BaBi2O6 [P-31m] by r2SCAN+rVV10 -> bulk modulus K 80 GPa
Hf5FeSb2 [I4/mcm] by r2SCAN -> bulk modulus K 120 GPa
Bi4GeSe4 [P-3m1] by r2SCAN+rVV10 -> bulk modulus K 38 GPa
Al2O5Sr2 [Ima2] by r2SCAN+rVV10 -> bulk modulus K 143 GPa
PbSe3Te [Pnma] by r2SCAN+rVV10 -> bulk modulus K 31 GPa
PdZnZr6 [Pm-3] by r2SCAN -> bulk modulus K 108 GPa
Ir6O36Sc17V [P1] by r2SCAN -> bulk modulus K 198 GPa
1T-TaTe2 [P-3m1] by r2SCAN+rVV10 -> bulk modulus K 36 GPa
GaO4Ru [P21/c] by r2SCAN -> bulk modulus K 225 GPa
NiO15V9 [P-1] by r2SCAN+rVV10 -> bulk modulus K 235 GPa
Pt2Te [Pnma] by r2SCAN -> bulk modulus K 125 GPa
B2La3N3 [P2/m] by r2SCAN -> bulk modulus K 110 GPa